Computed values

When Ag at the Zr position (AgZr) in m-ZrO$_{2}$ (charge -2, spin 1/2, about C1 symmetry, nucleus: Zr with 7 O at 1.99 to 2.28 Å, 3.71 Å from the atom with the most spin) is calculated with PBEsol on HSE06 geometries (remark: hardly checked against measurements for such a metal; the isotropic part is numerically unsure by about 3 MHz; the isotropic part lacks core polarization), the isotropic hyperfine parameter a for zirconium-91 is -11.3 MHz. When the gas-phase reaction Si(OCH$_{3}$)$_{4}$ + HCl → SiCl(OCH$_{3}$)$_{3}$ + CH$_{3}$OH is calculated with PBE0-D3(BJ) on a saddle from the learned potential OrbMol-v2 (remark: not checked against measurements; DFT didn't confirm this saddle), the singlet transition-state energy without ZPE relative to the free reactants is 50.4 kJ mol⁻¹. When BH$_{3}$ on Br-precovered Mo(321) (6.3 Br/nm²) (1.11 nm² cell) is calculated with r²SCAN+rVV10//rev-vdW-DF2 (remark: the same calculation in rev-vdW-DF2 missed its lab check on clean surfaces), the binding energy to the surface (negative if bound) is -2.54 eV and the change in E$_{ads}$ with respect to the pristine surface (positive = less strongly bound) is 0.58 eV. When In at the C position (InC) in tantalum carbide (Ta$_{2}$C) [P$\bar{3}$m1] is calculated with RPBE on r²SCAN geometries (remark: not checked against measurements), the solution energy of In relative to bulk In and diamond is 9.69 eV. We ran DFT-PBEsol on polar orthorhombic ZrO$_{2}$ (S.G. 29, Pca21), 1.56% O site vacancies, uncompensated ((111) film at +2% biaxial strain, Zr32O63 cell, uniform polarization reversal with oxygen crossing the cation planes, through Pbcm) (remark: not checked against measurements) and found that its ferroelectric switching energy barrier is 145.6 meV per formula unit, its energy difference between the reversed and initial states at fixed dopant positions is -0.1 meV per formula unit and its P$_{s}$ along c (ΔP/2) is 69.3 μC cm⁻². We ran PBEsol (partly with r²SCAN force constants) + T-matrix and Boltzmann transport on Pd at the Si position (PdSi) in 4H-SiC (4H polytype, hexagonal (h) Si site, charge +2, no free-carrier scattering, averaged over directions) (remark: the same calculation in r2SCAN missed its lab check on dopants that give free carriers; the defect's scattering is probably a little low; from a small supercell, whose images affect the defect strongly) and found that its phononic thermal conductivity at 300 K with 1 × 10¹⁷ defects per cubic centimeter is 419 W m-1 K-1, its κ$_{L}$ at 300 K with 1 × 10¹⁸ defects/cm³ is 384 W m-1 K-1, its k$_{L}$ (300 K, defect conc. 1e19 cm⁻³) is 296 W m-1 K-1 and its lattice thermal conductivity (LTC) with 1 × 10^20 defects/cm^3 at T = 300 K is 152 W m-1 K-1. We ran PBEsol at r²SCAN's lattice on a Si–Zn defect pair (SiGa–ZnGa) in zincblende GaP [F$\bar{4}$3m] (charge 0, Cs symmetry, local vibrational mode: the 2nd highest of 3) and found that its vibrational wavenumber in the harmonic approximation using a cell with 64 sites and a single k point is 443 cm^-1. We ran HSE06//r²SCAN+rVV10 on a rearranged hydroxyl-terminated (OH) hexagonal La$_{2}$O$_{3}$(0001) slab in which Br atoms replace 10.0 OH groups per nm² (1.20 nm² cell) (remark: a rebuilt layer, which a real surface needn't reach) and found that its E$_{vac}$(modified) − E$_{vac}$(unmodified), each relative to the potential deep in the slab is 2.72 eV. We ran r²SCAN ΔSCF on r²SCAN+rVV10 geometries on an Al atom (in C4H10AlO; bonded to O and C, and to 2 Ge of the surface) of the adsorbed product of the step AlMe2(OiPr) → AlMe(OiPr)* + Me* on pristine p(2×2)-reconstructed Ge(100) with buckled dimers (coverage 0.78 per nm²) (remark: not checked against measurements; the product may have lower forms) and found that its ΔBE(Al 2p3/2) vs. Al bonded to O and 2 C in AlMe2(OiPr) gas is -0.75 eV, its initial-state part of the Al 2p3/2 shift (relative to Al bonded to O and 2 C in gaseous AlMe2(OiPr)) is 2.03 eV and its core-hole screening contribution to the Al 2p3/2 shift relative to Al bonded to O and 2 C in gaseous dimethylaluminium isopropoxide is -2.78 eV. When an O vacancy with added NH near the interface of amorphous Al2O3 on amorphous SiO2 (1.2 Å into the amorphous Al2O3 from interface 1) is calculated with TASK (remark: one site in one model; one charge is only metastable; the glass itself may hold the carrier; the passivant doesn't stay bonded at the defect; the same calculation in HSE06 missed its lab check), the ε(+3/+2) − E$_{VBM}$, a-Al$_{2}$O$_{3}$ is -0.87 eV. We ran rev-vdW-DF2 on the band of the bend of SiH bonded to three Si (4 modes per cell) beside the reacting site before the step AsH3(g) → AsH2* + H* (at two bonded surface atoms (bare Si and bare Si)) on Si(110) with adsorbed H covering the rest of the surface (1.3 nm² cell) and found that its intensity-weighted centroid of the harmonic frequencies is 603 cm^-1. We ran DFT (r2SCAN) on S replacing N at an edge-type threading dislocation with an a-type Burgers vector in gallium nitride (GaN) [P6$_{3}$mc] (Burgers vector 1/3⟨11-20⟩, line along [0001], glide plane (1-100), core structure: 8 ring, one defect per 10.4 Å of line) (remark: this method missed its lab check in Si; the clean core has a lower form, which was corrected for; the core shifts or is rebuilt, so it depends on the defects' spacing) and found that its dislocation binding energy of the defect with charge +1, positive if attractive is 2.04 eV. We ran DFT (r2SCAN) on polar orthorhombic (Pca21) Hf0.75Zr0.25O2 with Al on 6.25% of the cation sites and compensating vacancies on 1.56% of the O sites (stress-free, one quasi-random Hf23Zr7Al2O63 cell) (remark: not checked against measurements) and found that its bulk modulus (Voigt–Reuss–Hill average) is 197 GPa and its shear modulus (Voigt–Reuss–Hill average) is 92 GPa. When the aqueous cleavage of the Ti-O bond of Ti(OSiH3)2(OH)-OSiH3 (a cluster model of a silicate of Ti) by water (3 further explicit waters, in pure water, hydrolysis) is calculated with ωB97M-V/SMD//B3LYP-D4 (remark: this method missed its lab check; the metal has fewer neighbors than in many solids, so may react far more easily than its film; the metal may hold too few waters; ωB97M-V's barriers on metals are below measured ones; forms with a further bridge, which can be much lower, were left out), the gas-phase electronic energy component of the Gibbs free energy of activation at 25 °C is -13.6 kJ mol⁻¹, the implicit-solvent correction to the activation free energy at 25 °C is -3.2 kJ mol⁻¹, the ZPE contribution to ΔG‡ at 25 °C is 10.5 kJ mol⁻¹, the ΔH‡_thermal (25 °C, excl. ZPE) is -4.9 kJ mol⁻¹ and the entropic barrier −TΔS‡ at 25 °C is 61.4 kJ mol⁻¹. We ran optB88-vdW//rev-vdW-DF2 on SiF(CH$_{3}$)$_{3}$* dissociation to Si(CH$_{3}$)$_{3}$* + F* at the (111) surface of platinum (remark: not checked against measurements) and found that its reaction energy for separately adsorbed reactants and products is 1.07 eV. When a substitutional O impurity (OC) in C [Fd$\bar{3}$m] (net spin 1 μB at charge +1 and 0 μB at charge 0) is calculated with DD-r²SCAN (remark: the spin is unsure; may be a broken-symmetry spin state; such values missed their lab check), the E(q = +1, R$_{eq}$ of q = 0) − E(q = +1, R$_{eq}$ of q = +1) is 0.78 eV, the Huang-Rhys parameter for charge state +1, from the relaxed geometry of charge state 0 is 9.8, the effective vibrational energy ħΩ of the charge +1 state along the +1/0 configuration coordinate is 80 meV, the E(q = 0, R$_{eq}$ of q = +1) − E(q = 0, R$_{eq}$ of q = 0) is 1.17 eV, the Huang-Rhys parameter for charge state 0, from the relaxed geometry of charge state +1 is 15 and the effective vibrational energy ħΩ of the charge 0 state along the +1/0 configuration coordinate is 80 meV.